DFT results

Task: estimate the GGA-PBEsol result for ordered PbHf₀.₅Ti₀.₅O₃ (space group R3m).
Answer: volume 13 Å³ per atom

Q: What does GGA-PBE give for Mo₂FeB₂ (space group P4/mbm) (uniaxially strained by +2% along [100])?
A: The density of states within about 0.2 eV of the Fermi level is 0.536 states/eV per atom, the spin polarisation near the Fermi level is -25.95 % and the largest spin moment on one atom is 1.698 μB.